Crystal  Symmetry  Case  Functional  Remark  Electron work function [eV]
Ca3Ag2  P4/mbm  (100) surface, 12.0 Å film  HSE06  -  2.93
Pt3Sn  P63/mmc  (0001) surface, 9.2 Å film  HSE06  -  5.27
Co₃Si₂  P3̄m1  (0001) slab, 9.3 Å thick  HISS  -  4.65
Ga₂Cu₄LaCa₂  C2/m  (1 1 0) slab, 7.8 Å thick  HSE06  -  3.16
Sc3RhAl3Si2  P-62m  (10-10) surface, 11.4 Å film  r2SCAN+rVV10  -  3.49
Al₆RhIr₅  Cmmm  (0 1 0) slab, 19.0 Å thick  HSE06  -  5.16
Al₃GaW₃Ge₂  C2  (0 0 1) slab, 13.3 Å thick  r2SCAN+SOC  -  4.38
La₅Mg₆Sr  Immm  (0 0 1) slab, 8.4 Å thick  r2SCAN  -  3.33
RhHfSi  -  thin film exposing the (100) face, ~13 Å thick, outermost Hf replaced by Nb  r2SCAN  -  3.59
W₃TaSi₈  C2/m  (0 0 1) slab, 4.0 Å thick  r2SCAN  -  4.50
GaZn₃Ba  I4mm  (1 0 0) slab, 9.0 Å thick  HSE12s  -  3.39
full-Heusler InNi₂Zr  -  (1 1 0) slab, 6.6 Å thick  PBEsol  -  4.00
TaMo2CN2  P-6m2  (11-20) surface, 7.2 Å film  GAM  -  4.30
ordered NbW₀.₂Mo₀.₈  P4/mmm  (1 0 1) slab, 6.3 Å thick  rev-vdW-DF2  -  4.05
YRhBi2  P4/nmm  (100) surface, 11.3 Å film  LDA  -  4.20
Au₈Rh  I4/mmm  (0 0 1) slab, 6.1 Å thick  PBEsol  -  5.42
TaPt5  Cmmm  (010) surface, 11.8 Å film  r2SCAN+SOC  -  4.88
Al₃Zn  -  thin film exposing the (110) face, parent-cubic {100} orientation, thickness of about 8 Å, with replacement of the outermost aluminum by gallium  HSE06  -  4.50
SnTe₃  P4/mmm  (1 1 0) slab, 15.7 Å thick  HSE06  doubtful  4.65
ordered ZrSe₀.₅Te₁.₅  -  Sb_Zr defect (next to 6 Te) in a sheet, 1 in every 12 substituted  HSE06  -  5.41
CuNiIrBa  R3m  (112̄0) slab, 8.4 Å thick  optB86b-vdW  -  3.64
BiLa₂Te  I4₁/amd  (1 0 1) slab, 11.6 Å thick  r2SCAN+SOC  -  3.17
NiThSi  I4₁md  (1 0 0) slab, 8.1 Å thick  LDA  -  3.96
CoPtNi5  R3m  (11-20) surface, 3.8 Å film  PBEsol  -  4.77